First-principles data

Formula, Space group, System, Theory, Remark, Result, measured
CuSn4, "I4/mmm, No. 139", -, PBE, -, volumetric mass density 7.295 g/cc; average nearest-neighbour interatomic distance 3.035 Å; unit cell dimension a 3.246 Å; c lattice constant 23.26 Å; Sn-site bond distance averaged over the first neighbor shell 3.291 Å, -
Cs2TlBiBr6, Fm-3m, -1.5% biaxial strain in the (001) plane, PBE, -, volumetric mass density 4.462 g/cc; average nearest-neighbour interatomic distance 3.158 Å; shortest Bi–neighbor distance in the first coordination shell 2.856 Å; largest Bi–ligand distance in the first coordination shell 2.883 Å; strain perpendicular to the (001) plane 0.436 %, -
PbSrZr2O6, "P4/mmm, No. 123", -, PBEsol, -, volumetric mass density 6.719 g/cc; average nearest-neighbour interatomic distance 2.236 Å; unit cell dimension a 4.137 Å; c lattice constant 8.279 Å; avg. NN distance at the Pb site (12 neighbors) 2.950 Å, -
InB5N3Sb3, "C2, No. 5", -, PBE+D3(BJ), -, volumetric mass density 4.276 g/cc; average nearest-neighbour interatomic distance 1.726 Å; unit cell dimension a 8.916 Å; length of lattice vector b 5.117 Å; c lattice constant 9.916 Å; angle between the a and c axes of the conventional cell 98.42 degrees, -
In2AsSb, P3m1, -, PBEsol, -, volumetric mass density 5.632 g/cc; average nearest-neighbour interatomic distance 2.698 Å; unit cell dimension a 4.453 Å; c lattice constant 21.96 Å; avg. NN distance at the In site (4 neighbors) 2.735 Å, -
rock-salt BaO, Fm-3m, -, PBE, -, volumetric mass density 5.886 g/cc; average nearest-neighbour interatomic distance 2.786 Å; unit cell dimension a 5.572 Å; avg. NN distance at the O site (6 neighbors) 2.786 Å, "density = 5.992 g/cm³ (rock salt, 298 K, X-ray density), a = 5.53 Å (rock salt)"
TaZrN, "P4/nmm, No. 129", -, r2SCAN, -, volumetric mass density 10.70 g/cc; average nearest-neighbour interatomic distance 2.219 Å; unit cell dimension a 3.105 Å; c lattice constant 9.216 Å; Zr-site bond distance averaged over the first neighbor shell 2.264 Å, -
LaAl4, "I4/mmm, No. 139", -, PBE, -, volumetric mass density 3.846 g/cc; average nearest-neighbour interatomic distance 2.759 Å; unit cell dimension a 4.347 Å; c lattice constant 11.28 Å; avg. NN distance at the La site (16 neighbors) 3.446 Å, "density = 4.08 g/cm³ (tetragonal, X-ray density), a = 4.431, c = 10.23 Å (BaAl4 type)"
InAg2AsO4, "I-42m, No. 121", -, PBE, -, volumetric mass density 5.772 g/cc; average nearest-neighbour interatomic distance 2.013 Å; unit cell dimension a 5.549 Å; c lattice constant 8.774 Å; avg. NN distance at the In site (8 neighbors) 3.104 Å, -
C, P43212, -, r2SCAN, -, volumetric mass density 3.547 g/cc; average nearest-neighbour interatomic distance 1.571 Å; unit cell dimension a 3.799 Å; c lattice constant 4.676 Å; minimum C–neighbor distance d_min 1.571 Å, "C (hexagonal (graphite), P63/mmc): density = 2.25 g/cm³"
MnHgSeTe, P3m1, -, PBEsol, not the ground state, volumetric mass density 6.487 g/cc; average nearest-neighbour interatomic distance 2.578 Å; unit cell dimension a 4.385 Å; c lattice constant 7.103 Å; avg. NN distance at the Mn site (4 neighbors) 2.637 Å, -
CsLiTeO4, I-4, -, PBE, -, volumetric mass density 3.682 g/cc; average nearest-neighbour interatomic distance 2.047 Å; unit cell dimension a 6.033 Å; c lattice constant 8.212 Å; avg. NN distance at the Te site (4 neighbors) 1.845 Å, -
WTa3S7Se, "P3m1, No. 156", -, PBE+D3(BJ), -, volumetric mass density 7.573 g/cc; average nearest-neighbour interatomic distance 2.462 Å; unit cell dimension a 3.279 Å; c lattice constant 24.26 Å; avg. NN distance at the Ta site (6 neighbors) 2.479 Å, -
Ba2ScNbO6, "P4/mmm, No. 123", -, PBEsol, -, volumetric mass density 6.122 g/cc; average nearest-neighbour interatomic distance 2.161 Å; unit cell dimension a 4.090 Å; c lattice constant 8.246 Å; avg. NN distance at the Sc site (6 neighbors) 2.092 Å, -
trirutile iron tellurate, -, antiferromagnetic order between adjacent (100) planes, PBEsol, -, volumetric mass density 5.851 g/cc; average nearest-neighbour interatomic distance 1.957 Å, -
stannite-type CuZn2InSe4, -, -, PBE, -, volumetric mass density 5.287 g/cc; average nearest-neighbour interatomic distance 2.479 Å; unit cell dimension a 5.808 Å; c lattice constant 11.64 Å; avg. NN distance at the In site (4 neighbors) 2.638 Å, -
Na2Cd3S4, "P-43m, No. 215", -, PBEsol, -, volumetric mass density 3.831 g/cc; average nearest-neighbour interatomic distance 2.589 Å; unit cell dimension a 6.052 Å; avg. NN distance at the S site (5 neighbors) 2.609 Å, -
Zr2WTiO8, "Pm, No. 6", -, PBEsol, -, volumetric mass density 6.340 g/cc; average nearest-neighbour interatomic distance 2.002 Å; unit cell dimension a 4.784 Å; length of lattice vector b 3.103 Å; c lattice constant 9.566 Å; angle between the a and c axes of the conventional cell 90.53 degrees, -
Li2NiCuO4, "Imma, No. 74", -, PBEsol, -, volumetric mass density 4.812 g/cc; average nearest-neighbour interatomic distance 1.942 Å; unit cell dimension a 5.508 Å; length of lattice vector b 5.577 Å; c lattice constant 8.991 Å; minimum Ni–neighbor distance d_min 1.902 Å, -
Zn2SSe, "Cm, No. 8", -, r2SCAN, -, volumetric mass density 4.754 g/cc; average nearest-neighbour interatomic distance 2.365 Å; unit cell dimension a 14.48 Å; length of lattice vector b 3.902 Å; c lattice constant 9.315 Å; angle between the a and c axes of the conventional cell 105.7 degrees, -
CaSrRu2O6, Imm2, -, PBEsol, -, volumetric mass density 6.084 g/cc; average nearest-neighbour interatomic distance 2.052 Å; unit cell dimension a 5.459 Å; length of lattice vector b 7.695 Å; c lattice constant 5.533 Å; avg. NN distance at the Ca site (12 neighbors) 2.750 Å, -
IrNi, "R-3m, No. 166", -, LDA, -, volumetric mass density 17.13 g/cc; average nearest-neighbour interatomic distance 2.541 Å; unit cell dimension a 2.624 Å; c lattice constant 12.24 Å; avg. NN distance at the Ni site (12 neighbors) 2.582 Å, -
SbFeCTe, Pmn21, -, PBEsol, -, volumetric mass density 7.025 g/cc; average nearest-neighbour interatomic distance 2.139 Å; unit cell dimension a 3.504 Å; length of lattice vector b 7.522 Å; c lattice constant 5.690 Å; avg. NN distance at the Sb site (3 neighbors) 2.162 Å, -
Mn3Sn, "P63/mmc, No. 194", antiferromagnetic order between adjacent (0001) planes, PBEsol, -, volumetric mass density 8.847 g/cc; average nearest-neighbour interatomic distance 2.522 Å, -
InGaPSb, Pm, -, PBEsol, -, volumetric mass density 5.224 g/cc; average nearest-neighbour interatomic distance 2.506 Å; unit cell dimension a 6.003 Å; length of lattice vector b 4.218 Å; c lattice constant 8.467 Å; angle between the a and c axes of the conventional cell 90.07 degrees, -
Tl, P63/mmc, -, PBE, -, volumetric mass density 10.91 g/cc, "density = 11.85 g/cm³ (hcp, 298 K)"
chalcopyrite MgSnP2, -, -, PBEsol, -, volumetric mass density 3.427 g/cc; average nearest-neighbour interatomic distance 2.521 Å; unit cell dimension a 5.889 Å; c lattice constant 11.46 Å; avg. NN distance at the Mg site (4 neighbors) 2.538 Å, -
FeNi, "Pm-3m, No. 221", -, PBEsol, -, volumetric mass density 8.599 g/cc; average nearest-neighbour interatomic distance 2.431 Å; unit cell dimension a 2.807 Å; minimum Ni–neighbor distance d_min 2.431 Å, "FeNi (tetrataenite, P4/mmm): density = 8.275 g/cm³ (calculated from cell)"
CoAuC4, "R-3m, No. 166", -, PBEsol, -, volumetric mass density 8.982 g/cc; average nearest-neighbour interatomic distance 1.989 Å; unit cell dimension a 3.251 Å; c lattice constant 18.42 Å; avg. NN distance at the Au site (8 neighbors) 2.269 Å, -
Ru, Fm-3m, -, PBE, doubtful, volumetric mass density 12.16 g/cc, "Ru (hcp, P63/mmc): density = 12.41 g/cm³ (298 K)"
RuCr2MoN4, "Pmm2, No. 25", -, PBEsol, -, volumetric mass density 8.317 g/cc; average nearest-neighbour interatomic distance 2.003 Å; unit cell dimension a 2.767 Å; length of lattice vector b 5.359 Å; c lattice constant 4.807 Å; avg. NN distance at the Ru site (6 neighbors) 2.198 Å, -
Hf4Ta2CN5, "P-3m1, No. 164", -, r2SCAN, -, volumetric mass density 14.14 g/cc; average nearest-neighbour interatomic distance 2.219 Å; unit cell dimension a 3.093 Å; c lattice constant 16.41 Å; avg. NN distance at the Ta site (6 neighbors) 2.219 Å, -